[RPBE on rescaled r2SCAN geometries] cubic Nb (Im3̄m, No. 229), freestanding (110) thin film (t = 1.88 nm), 8 ML thick (remark: not checked against measurements): per-atom excess energy E_exc vs. bulk (0 K) = 0.236 eV atom⁻¹, excess energy normalized by the nominal surface area at 0 K = 1.91 J/m²
[RPBE on rescaled r2SCAN geometries] orthorhombic TiSi₂ (Fddd, No. 70), isolated [100] nanowire with a diameter of 0.95 nm, made, crystal axes a, b, c in increasing length, each repeating unit containing 24 atoms as Ti₈Si₁₆ (remark: not checked against measurements; partly reconstructed from the ideal cut): per-atom excess energy E_exc vs. bulk (0 K) = 0.637 eV atom⁻¹, excess energy normalized by the nominal surface area at 0 K = 1.69 J/m²
[RPBE on rescaled r2SCAN geometries] Ag (Fm-3m), free-standing 0.57 nm diameter [100] nanowire, 6 atoms per repeat (remark: not checked against measurements): per-atom excess energy E_exc vs. bulk (0 K) = 0.568 eV atom⁻¹, excess energy normalized by the nominal surface area at 0 K = 0.71 J/m²
[RPBE on rescaled r2SCAN geometries] cubic NiSi₂ (Fm3̄m, No. 225), isolated [110] nanowire with a diameter of 1.34 nm, made, 41 atoms per unit cell, composition Ni₁₄Si₂₇ (remark: not checked against measurements): formation energy per atom relative to the bulk compound at 0 K (chemical potential of excess atoms taken from nickel metal) = 0.281 eV atom⁻¹, surface energy per nominal area at 0 K (excess atoms referenced to Ni metal) = 1.12 J/m²